DFT results

At the ωB97X-D3(BJ) level, the gas-phase formation of InH<sub>3</sub> and BH<sub>2</sub>CH<sub>3</sub> from InH<sub>2</sub>(CH<sub>3</sub>) and BH<sub>3</sub> via ligand exchange shows a distance between the newly bonded In and H atoms in the first product of 1.72 angstrom, a Mayer bond index for the In-H bond formed in the first product of 0.96, a q<sub>Hirshfeld</sub>(In) in product 1 of 0.45 e, a r(B–C) for the bond formed in the second product of 1.56 angstrom, a Mayer's bond order for the new boron-carbon bond in the second-listed product of 1.16 and a B Hirshfeld charge (product 2) of 0.18 e.